First-principles data

| Formula | Symmetry | Case | Functional | Remark | Result |
|---|---|---|---|---|---|
| InGaZnO₄ (amorphous, low density, 5.53 g/cm³) | - | In atom (bonded to 5 O; 3.97 Å from the defect) at an O vacancy holding one H (charge -1; as H on metal; the missing O was bonded to 1 In and 2 Zn; nearest metals Zn at 1.2 Å, In at 1.9 Å, Zn at 2.1 Å, Ga at 3.1 Å and Zn at 3.7 Å) | DFT (r2SCAN) | not checked against measurements; a learned potential made the glass; metals trap two of the electrons, and in HSE06 such forms are almost never as stable as charge +1; includes a lasting rearrangement of the glass; without the cell's charged background, about 0.2 eV higher per unit of positive charge; with the core hole its sign may differ | initial-state chemical shift of the In 1s binding energy from its mean in the defect-free film -0.41 eV; initial-state contribution to the In 1s binding energy shift, referenced to the same atom with no defect present -0.15 eV |
| ZrO₂, polar orthorhombic Pca21 structure, O sublattice 1.56% vacant with no charge compensation | - | Zr₃₂O₆₃ supercell, -2% biaxial strain in the (111) film plane, monodomain, long axis in direction 1 and fluorite-referenced polarization in direction 3 | r²SCAN+rVV10 | not checked against measurements | elastic constant C44 91 GPa; elastic constant C55 100 GPa; elastic constant C66 137 GPa |
| gaseous AlFI2 | - | 10 Pa in a N₂ background of 100 Pa | unimolecular rate theory on CCSD(T)//PBE0-D3(BJ) | the same calculation in ωB97M-V missed its lab check on main-group rates | log10 of an upper bound on the total one-step unimolecular decomposition rate in s⁻¹ at 100 °C -32.3; log10 of an upper bound on the total one-step unimolecular decomposition rate in s⁻¹ at 200 °C -22.9; log10 of an upper bound on the total one-step unimolecular decomposition rate in s⁻¹ at 300 °C -16.9; log10 of an upper bound on the total one-step unimolecular decomposition rate in s⁻¹ at 400 °C -12.7 |
| polar orthorhombic (Pca21) ZrO2 with Ca on 3.12% of the cation sites and compensating vacancies on 1.56% of the O sites | - | clamped to the polar phase's (001) plane at -1% biaxial strain, in its own lowest orientation, one quasi-random Zr31CaO63 cell | HSE06 on r²SCAN+rVV10 geometries | not checked against measurements | calculated E_gap (counting any defect levels) 5.04 eV |
| bare TiN film surface, (100) orientation | - | reaction RuO4 → RuO3* + O* (dissociative adsorption), A = 1.16 nm² per surface cell | RPBE//r²SCAN+rVV10 | r2SCAN+rVV10 missed its lab check on barriers; a higher saddle may lie on the way; other bonds change too; the saddle covers only a later part of the step | barrier height with respect to the start of the path 1.79 eV; energy of the transition state above the separated reactants -4.18 eV; reverse barrier 1.15 eV |
| a-InGaZnO (In:Ga:Zn = 1:1:2) | - | Zn atom (with a share of the trapped electrons; neighbours O at 1.97, 2.01 and 2.11 Å; nearest metal Ga at 2.57 Å; 3.63 Å from the defect) at interstitial H (charge -1; as a hydroxyl; nearest metals Zn at 2.4 Å, Zn at 2.5 Å, In at 2.7 Å, Zn at 2.8 Å and Zn at 3.3 Å) | DFT (r2SCAN) | not checked against measurements; a learned potential made the glass; metals trap two of the electrons, and in HSE06 such forms are almost never as stable as charge +1; includes a lasting rearrangement of the glass; without the cell's charged background, about 0.2 eV higher per unit of positive charge; with the core hole its sign may differ | initial-state chemical shift of the Zn 1s binding energy from its mean in the defect-free film 0.79 eV; initial-state contribution to the Zn 1s binding energy shift, referenced to the same atom with no defect present 0.44 eV |
| stack of Al2O3 on As-terminated In0.5Ga0.5As(001) | - | interface 2, the lower As-terminated (001) face of In0.5Ga0.5As against Al2O3 | hybrid DFT (HSE06) | one small model of the interface; the alloy is an ordered stand-in; this method missed its lab check | valence band edge of In₀.₅Ga₀.₅As relative to that of amorphous Al₂O₃ 3.58 eV; ΔEC = EC(a-Al₂O₃) − EC(In₀.₅Ga₀.₅As) 1.34 eV |
| FeAl | Pm-3m | - | DFT (r2SCAN) | - | Bader charge of Fe (on the site beside 8 Al and 6 Fe) -1.94 e; Bader charge of Al (on the site beside 8 Fe and 6 Al) 1.94 e |